DFT results

We ran RPBE on Cu replacing Al at the coincident-site interface formed by Al-terminated θ-CuAl$_{2}$(001) and TiN(001) (one antisite atom per 0.72 nm², matched at 1:4 surface cells, rotated by 0°, TiN strained by 0.3% and 0.3%) (remark: the same calculation in r2SCAN missed its lab check; an idealized interface, with no sites tried inside the TiN) and found that its per-antisite change in the ideal work of separation (Rice–Wang), TiN fracture surface, negative if embrittling is 2.46 eV.
We ran r2SCAN on Ti in place of Si at the coincidence-lattice heterointerface of C54 TiSi$_{2}$(001) and Ru(0001) (one antisite atom per 0.79 nm², matched at 1:3 surface cells, rotated by 29.9°, Ru strained by 2% and 1.4%, with a the shortest axis and c the longest) (remark: this method missed its lab check; an idealized interface, with no sites tried inside the Ru; the conductor would break within itself first) and found that its Rice–Wang ΔW$_{sep}$ per antisite atom, antisite on the Ru fracture surface (negative = embrittling) is -0.26 eV.
We ran RPBE on Al substituting for Ni at the coincidence interface of NiAl(110) with Si-terminated 3C-SiC(111) (one antisite atom per 1.16 nm², matched at 10:14 surface cells, rotated by 10.9°, SiC strained by 1.4% and -0.6%) (remark: the same calculation in r2SCAN missed its lab check; an idealized interface, with no sites tried inside the SiC; includes a transfer of charge that parted faces wouldn't have) and found that its per-antisite change in the ideal work of separation (Rice–Wang), SiC fracture surface, negative if embrittling is -1.13 eV.
We ran PBEsol on Si substituting for Ti at the coincidence interface of C54 TiSi2(001) with N-terminated TiN(111) (one antisite atom per 1.38 nm², matched at 7:19 surface cells, rotated by 4.2°, TiN strained by -3.1% and -3.6%, with a the shortest axis and c the longest) (remark: the same calculation in r2SCAN missed its lab check; an idealized interface, with no sites tried inside the TiN; may depend strongly on the coverage; the fracture surfaces are metastable; the conductor would break within itself first) and found that its per-antisite change in the ideal work of separation (Rice–Wang), TiSi$_{2}$ fracture surface, negative if embrittling is -2.14 eV.